Simulation summary

LuIn₃O₆ (R32, rhombohedral) by r2SCAN meta-GGA => volume per atom 13.0 A^3/atom
scheelite-type strontium molybdate(VI) (I4₁/a, tetragonal), neutral oxygen-site vacancy, μ_O at the O-rich limit by r2SCAN meta-GGA => formation enthalpy 5.40 eV
NH₄TlGe₂Cl₆ (P2₁, monoclinic) by r2SCAN+rVV10 => computed bandgap energy 3.64 eV
BeGa₂GeN₄ (Pmn2₁, orthorhombic), (100) surface by r2SCAN meta-GGA => surface energy γ 2.00 J m-2
orthorhombic indium(II) sulfide, (100) surface by r2SCAN+rVV10 => surface energy γ 0.65 J m-2
Ag₇Po₆ (Pmm2, orthorhombic) by r2SCAN meta-GGA => bulk modulus B_0 29 GPa
LaHf₂NbN₄ (P2₁/m, monoclinic) by r2SCAN meta-GGA => bulk modulus B_0 219 GPa
Na₃Sr₂₄Ca₄₆P₄₇ (P31m, trigonal) by LAK => crystal density 2.62 g/cm3, E_hull (compound itself excluded from the hull) 23 meV atom⁻¹
Cr2VBO6 (Pna21) by r2SCAN meta-GGA => bulk modulus B_0 211 GPa
Hf₂Ge₃Si (Amm2, orthorhombic) by r2SCAN meta-GGA => total magnetic moment per atom 0.00 μ_B/atom
Mg₃₄SiTe₃₆ (Pm, monoclinic), (111) surface by r2SCAN+rVV10 => surface energy γ 0.51 J m-2
BaLa₂₃V₇BO₄₈ (Pm, monoclinic) by HSE06 hybrid DFT => crystal density 5.85 g/cm3, E_hull (compound itself excluded from the hull) 72 meV atom⁻¹
Ti22N29 (C2/m) by r2SCAN meta-GGA => E_f -1.66 eV/atom
CsSiAsTe (P1̄, triclinic) by HSE06 hybrid DFT => computed bandgap energy 1.46 eV
Th₂TeSe (R3̄m, rhombohedral) by r2SCAN+rVV10 => modulus of rigidity 27 GPa, modulus of elasticity 73 GPa
MoN₂H₂ (R3m, rhombohedral) by r2SCAN+rVV10 => total magnetic moment per atom 0.00 μ_B/atom
Ca₂GaSbO₆ (P2₁/c, monoclinic) by r2SCAN+rVV10 => total magnetic moment per atom 0.00 μ_B/atom
Co₄Ga₃Ge (Im3̄m, cubic) by r2SCAN meta-GGA (remark: the magnetic order is undecided) => largest atomic magnetic moment 0.84 Bohr magnetons, μ_0M 0.00 T, modulus of the electron spin polarization P(E_F) 0.00 %, FM stabilisation energy against the most favourable competing order -1 meV per magnetic atom
Ti₃Cu₂Ga (Fd3̄m, cubic) by r2SCAN meta-GGA => E_f -0.23 eV/atom
TaNbSi₄ (F222, orthorhombic) by r2SCAN+rVV10 => volume per atom 14.5 A^3/atom
α-elemental tantalum, (110) surface by RPBE (remark: on (110)) => dissociative adsorption barrier of gas-phase N₂ (RPBE) 0.09 eV, RPBE energy barrier for N₂ dissociation from the molecularly adsorbed state 0.75 eV, E_ads(dissociated N₂, adjacent fragments, RPBE) -3.77 eV
HfSi₂N₄ (P3̄m1, trigonal) by r2SCAN meta-GGA => total magnetic moment per atom 0.00 μ_B/atom
Cs4Na2La2H3F9 (Pm-3m) by r2SCAN meta-GGA => bulk modulus B_0 29 GPa
CsRbAuTl₂In₄ (P4/nmm, tetragonal) by r2SCAN+rVV10 => average surface energy γ_avg of the Wulff particle 0.28 J m-2, largest {hkl} Wulff area fraction 57 %, equilibrium morphology flatness 2.71, elongation of the Wulff polyhedron 1, sphericity of the equilibrium crystal shape 0.77, ΔE_f (5 nm particle) -0.141 eV/atom